DFT results

tetragonal Ni₃Pt₂ [I4/mmm, No. 139] by r²SCAN => interband ε2 (3 eV) 11, interband ε2 (5 eV) 5.3
CaSn2 [Cmmm] by r²SCAN => interband ε2 (0.5 eV) 79, interband ε2 (0.75 eV) 83, interband ε2 (1 eV) 60, interband ε2 (1.25 eV) 39, interband ε2 (1.5 eV) 33, interband ε2 (2 eV) 19